Simulation summary

At the GGA-PBEsol level, orthorhombic Ti<sub>2</sub>MoSi<sub>6</sub>(001) surface in C222 (19.4 Å thick) shows a surface formation energy of 2.20 J/m2. According to HSE06@PBE, a two-dimensional crystal of monoclinic ordered Mo<sub>0.5</sub>W<sub>0.5</sub>S<sub>2</sub> in Cm (3L) has a calculated smallest valence-to-conduction band gap at the same k-point of 2.134 eV. When bulk Mo0.5W0.5S2 (alloy, P63/mmc) is measured, the smallest direct gap is 1.86 eV (300 K, A exciton transition energy, exciton binding not added). According to GGA-PBE, a neutral missing N atom (next to 4 Hf and 2 Ti) in tetragonal ordered Hf<sub>0.5</sub>Ti<sub>0.5</sub>N in P4/mmm (32-atom supercell, referenced to the pure elements) (remark: doubtful: it includes the strain energy of another functional's geometry) has a ΔE<sub>f</sub> of 3.52 eV. At the GGA-PBEsol level, orthorhombic WIrO<sub>4</sub>(100) surface in Cmmm (13.1 Å thick) shows a calculated VBM–CBM gap of 0.00 eV. At the GGA-PBEsol level, E-phase TiNiSi(001) surface (3.5 Å thick) shows a surface formation energy of 2.59 J/m2. According to vdW-DF-cx, a neutral O self-interstitial in tetragonal Ba<sub>2</sub>NbTiO<sub>6</sub> in P4/mmm (periodic cell with 30 atoms) (remark: doubtful) has a density of states N(E) averaged over approximately E<sub>F</sub> ± 0.4 eV of 0.105 states/eV per atom. According to r²SCAN, hexagonal VNbC<sub>2</sub>(11-20) surface in P-6m2 (9.1 Å thick) (remark: doubtful: it includes the strain energy of another functional's geometry) has a surface formation energy of 2.99 J/m2. At the GGA-PBEsol level, a Si-for-N substitution in cubic boron nitride (1-in-27 replacement) shows an a-axis length of 3.653 angstrom, a ⟨d<sub>NN</sub>⟩ (dopant site, 4-fold coordination) of 1.820 angstrom and a change in average atomic volume of 3.827 %.